HSE06+D3(BJ) predicts that Sb₂Se₂Te (space group #160) (uniaxial [11̄00] strain of +2.4%, laterally clamped) has a calculated lowest direct band-gap energy E_dir of 0.451 eV, a total energy per atom referenced to zero strain of 4.514 meV/atom and a uniaxial stress (tension positive) of 2.318 GPa.
HSE06 gives BeCd₂Hg₃Te₆ (space group #156) a calculated lowest direct band-gap energy E_dir of 0.717 eV.
MVS predicts that RbHgAuS2 (space group Cmme) has a calculated lowest direct band-gap energy E_dir of 2.638 eV.
HSE06+D3 predicts that HfS₂ (space group #166) (1.5 GPa) has a calculated lowest direct band-gap energy E_dir of 2.851 eV.
PBEsol predicts that CaWO₄ (space group #13) (biaxially strained by +1.6% in the (100) plane) has a calculated lowest direct band-gap energy E_dir of 3.571 eV.
HSE06 predicts that AlGaN₂ (space group #160) (biaxially strained by +1.6% in the (0001) plane) has a calculated lowest direct band-gap energy E_dir of 3.764 eV.
PBEsol0 predicts that Ag₂AlBS₄ (space group #82) ((001) plane strained biaxially by +1.5%, remaining dimensions unchanged) has a calculated lowest direct band-gap energy E_dir of 3.861 eV.
TASK predicts that CaOsRuO₆ (space group #149) (remark: doubtful) has a calculated lowest direct band-gap energy E_dir of 0.814 eV.
PBEsol predicts that K₂AuCuTe₂ (space group #12) has a calculated lowest direct band-gap energy E_dir of 1.319 eV.
r2SCAN0+SOC gives BaScSe₂F (space group #123) (same cell size and shape as BaScS₂F) a calculated lowest direct band-gap energy E_dir of 2.749 eV.
AM05 gives ZnSiN₂ (space group #156) a calculated lowest direct band-gap energy E_dir of 0.809 eV.
HSE06 gives Cu₂HgGeS₂Te₂ (space group #5) (biaxially strained by -1% in the (010) plane) a calculated lowest direct band-gap energy E_dir of 0.709 eV, a total energy per atom referenced to zero strain of 1.071 meV/atom and a ⟨σ∥⟩ (tension positive) of -0.709 GPa.
DD-RSH-CAM predicts that Al₂SSe₂ (space group #44) (same cell size and shape as Ga₂SSe₂) has a calculated lowest direct band-gap energy E_dir of 3.772 eV.
HSE06+D3 gives GaCl₂I (space group #12) (1.5 GPa) a calculated lowest direct band-gap energy E_dir of 4.156 eV.
HSE06 gives Al₂CO (space group #122) (uniaxial [100] strain of +2%, laterally clamped) a calculated lowest direct band-gap energy E_dir of 3.274 eV.
vdW-DF-cx gives Mg₄ZnS₄Te (space group #82) a calculated lowest direct band-gap energy E_dir of 2.678 eV.
DD-r2SCANH predicts that MgZn₂S₂Te (space group #44) (-1.6% uniaxial strain parallel to [100]) has a calculated lowest direct band-gap energy E_dir of 2.619 eV.
HSE06 predicts that In₆AsSb₅ (space group #25) (same cell size and shape as Ga₆AsSb₅) has a calculated lowest direct band-gap energy E_dir of 1.091 eV.
HSE06 predicts that AlSi₂HS (space group #156) (same cell size and shape as GaSi₂HS) has a calculated lowest direct band-gap energy E_dir of 2.226 eV.
HISS+SOC predicts that Pb3MgS2Se2 (space group R-3m) has a calculated lowest direct band-gap energy E_dir of 0.732 eV.
HSE06 gives InAl3As2Sb2 (space group R3m) (-1.5% biaxial strain in the (0001) plane) a calculated lowest direct band-gap energy E_dir of 1.151 eV, a total energy per atom referenced to zero strain of 5.213 meV/atom and a ⟨σ∥⟩ (tension positive) of -2.068 GPa.
HSE03 predicts that MgCu₂In₂S₅ (space group #8) (biaxially strained by +4.5% in the (010) plane) has a calculated lowest direct band-gap energy E_dir of 0.787 eV, a total energy per atom referenced to zero strain of 30.14 meV/atom and a ⟨σ∥⟩ (tension positive) of 4.677 GPa.
HSE06 predicts that SnSiO₄ (space group #13) has a calculated lowest direct band-gap energy E_dir of 4.618 eV.
r2SCAN predicts that RbCN (space group #59) has a calculated lowest direct band-gap energy E_dir of 5.920 eV.
evGW@r2SCAN predicts that NaBiSSe (space group #160) has a calculated lowest direct band-gap energy E_dir of 2.360 eV.
GW (G₀W₀@r2SCAN) predicts that Ag₄Zn₂Si₂Se₃S₅ (space group #1) (+1.5% uniaxial strain parallel to [100]) has a calculated lowest direct band-gap energy E_dir of 2.591 eV.
HSE06 gives LaHS₂ (space group #11) (-3% uniaxial strain parallel to [100]) a calculated lowest direct band-gap energy E_dir of 3.455 eV, a total energy per atom referenced to zero strain of 3.922 meV/atom and a uniaxial stress (tension positive) of -1.830 GPa.
HSE06+D3(BJ) predicts that CdSn₃O₄ (space group #38) (remark: doubtful) has a calculated lowest direct band-gap energy E_dir of 1.880 eV.
HSE06+D3(BJ) gives Zr₃S₂Se₄ (space group #156) a calculated lowest direct band-gap energy E_dir of 1.716 eV.
optB88-vdW predicts that Al₂IClBr₄ (space group #1) has a calculated lowest direct band-gap energy E_dir of 3.199 eV.
HSE06 predicts that Sn₃Se₂I₂ (space group #12) (same cell size and shape as Sn₃S₂I₂) has a calculated lowest direct band-gap energy E_dir of 0.820 eV.
r2SCAN+SOC gives Cd₄Mg₃Se₂Te₅ (space group #160) a calculated lowest direct band-gap energy E_dir of 0.855 eV.